Simulation summary

According to PBEsol + defect scattering theory, C on Si's site near Si on Ti's site in hexagonal Ti5Si3 (P63/mcm) (one Ti(4d) atom replaced) (remark: not checked against measurements; only the initial slope, as a whole at.% may add far less; probably only metastable against splitting into two defects) has an average residual resistivity per at.% over crystal directions, dilute limit of 107 μΩ cm per at.%.
At the r2SCAN+rVV10 level, the reaction La-O + H2 → La-H + H-O of one molecule with one La-O bond in amorphous LaAlO3 (at one 2.22 Å bond picked for a low product, with the attacked La bonded to 6 O, and the leaving O to 3 La at angles of 118° and 127° to the bond, at the transition state) (remark: a learned potential made the glass; the attacked bond doesn't fully break) shows an imaginary-mode wavenumber with the rest of the host held rigid of 670 cm-1, a distance between the attacked La and the leaving O of 2.34 angstrom, an interatomic distance from the attacked La center to the attacking H of the reacting molecule of 2.49 angstrom, an internuclear distance r between the attacking and transferred H atoms of the molecule of 0.97 angstrom and an O···H distance (leaving atom to transferred atom) of 1.28 angstrom.
At the r2SCAN level, Mo diffusion along the coincidence interface of Rh(111) with O-terminated α-quartz SiO2(0001) (matched at 13:4 surface cells, rotated by 13.9°, SiO2 strained by -1.5% and -1.5%) (remark: this method missed its lab check; an idealized interface; metastable, as the host can rebuild around the defect; not relaxed in its magnetic state) shows a Q = E_f + E_m along [-101] (E_f = 0 if no defect must form) of 2.77 eV, a Q = E_f + E_m along [1-21] (E_f = 0 if no defect must form) of 2.77 eV, an activation energy difference relative to bulk diffusion, along the easiest direction of -1.16 eV and an activation energy of the triple product sδD_gb minus that of bulk diffusion (easiest direction) of -2.24 eV.
According to B2GP-PLYP-D3(BJ)//ωB97X-D3(BJ), the gas-phase ion-pair formation e⁻ + Ti(NH2)(NMe2)2 → Ti(NH2)(NMe2)⁻ + NMe2⁺ (rearranged) + e⁻ (remark: not checked against measurements; spin-contaminated) has a thermodynamic energy threshold E_thr at 0 K of 9.16 eV.
At the r2SCAN level, an O vacancy near the interface of amorphous Al2O3 on β-Ga2O3(-201) (3.3 Å into the β-Ga2O3 from interface 1) (remark: one site in one model; shallow levels aren't counted) shows a stable charge with the Fermi level at the VBM of β-Ga2O3 of 2 e and a lowest-formation-energy charge state, E_F at CBM of β-Ga2O3 of 0.00 e.
According to r2SCAN on r2SCAN+rVV10 geometries, a free-standing (112) film of 8 cation layers cut from tetragonal (P42/nmc) HfO2 (indexed on a 3.6 × 3.6 × 5.2 Å cell, with 1 × (O added as a peroxide) on each face per 36 Å² cell) (remark: not checked against measurements; the bare film is only metastable) has a ΔE per O added as peroxide (from bare film + O2, ΔE < 0 favourable) of -0.648 eV.
At the rev-vdW-DF2 with HSE06 band edges level, Br on P's site in zinc-blende GaP (F-43m) (with the pure elements as reservoirs) (remark: not checked against measurements) shows a defect formation energy at mid-gap of 1.85 eV and a thermodynamically stable charge state at E_F = E_VBM + E_g/2 of 2 e.
At the HSE06 level, a Hf dopant on an Al site in AlN (charge -1, spin 1, about Cs symmetry, nucleus: Hf with 5 N at 2.06 to 2.80 Å, part of the defect and with the most spin) (remark: the ground state is unsure) shows a net spin within the atom's Voronoi cell of 0.711 electrons, an integrated s spin density inside the atomic PAW sphere of 0.008 electrons, a N_p↑ − N_p↓ in the atom's PAW sphere of 0.017 electrons and a d-projected spin magnetization within the atom's PAW sphere of 0.487 electrons.